DD-PBE0 gives AlSiSe (R$\bar{3}$m) a computed band gap of 1.84 eV.
GW (G0W0 from HSE06) gives Ga$_2$SnTe (I$\bar{4}$2d) a computed band gap of 0.86 eV.
DFT-HSE06 gives Ta$_2$CuAl$_5$ (P4/mmm) (on the lattice of Mo2CuAl5) a computed band gap of 0.00 eV.
MGGAC gives TaNb$_2$WO$_6$ (R3) a computed band gap of 0.00 eV.